Computed values

[DFT-HSE06] O vacancy with 2 La substituting for 2 neighboring Hf near the a-HfO2/a-InGa3Zn2O8 interface, 0.2 Å into the a-HfO2 from interface 1 (remark: one site in one model; includes a wider rearrangement of the stack; a lower structure may be missing; a hybrid's energy for a metal is a doubtful reference; not checked against measurements): passivation reaction energy (negative if exothermic) exchanging atoms with double hcp La and hcp Hf (Fermi level at mid-gap of amorphous InGa3Zn2O8) = 3.99 eV